Simulation summary

Crystal	Space group	System	Functional	Remark	Result
SrPbGeO4	P212121	(120) surface	r2SCAN	-	γ_surf 0.68 J/m^2
tetragonal CaBeO₂ (110) surface	I4̄2d	-	r2SCAN	-	ionization potential 4.70 eV
Y4Zr3O12	P-1	(01-2) surface	r2SCAN+rVV10	-	electron affinity Eea calculated with a semilocal XC functional 1.96 eV; semi-local DFT ionization potential (IP) 6.66 eV
rhombohedral Ta₂W₅	R3̄m	-	r2SCAN	-	cell volume per atom 16.4 Å³/atom
Tl3TaSe2S2	Fmm2	(010) surface	r2SCAN+rVV10	-	electron affinity Eea calculated with a semilocal XC functional 2.97 eV; semi-local DFT ionization potential (IP) 5.02 eV
monoclinic Li₂Pb₅Cl₁₂ (001) surface	C2/m	-	r2SCAN+rVV10	about 0.3 eV more on a face of like energy	electron affinity Eea calculated with a semilocal XC functional 3.18 eV; semi-local DFT ionization potential (IP) 6.48 eV
hexagonal ZrFe₃Ge₂ (112̄0) surface	P6₃/mmc	slab: large	RPBE	-	ΔE_O (RPBE) -1.51 eV
Cu16Al16PoSe16S15	C2	-	r2SCANh	-	calculated energy gap 2.40 eV
triclinic Bi₂FeGaO₆	P1	-	HSE06	-	calculated minimum vertical gap between the valence and conduction bands 3.23 eV
YOsB4	Pbam	(211) surface	r2SCAN+rVV10	-	γ_surf 2.58 J/m^2
wurtzite indium monophosphide	P6₃mc	Zn-on-In substitution	the study of a defect (r2SCAN, against HSE06's band edges)	-	ΔHf of the defect at EF = E_VBM + Eg/2 in its most favorable growth limit 0.31 eV
tetragonal Hf₃OsCu₂ (110) surface	P4/mmm	-	r2SCAN	-	γ_surf 1.91 J/m^2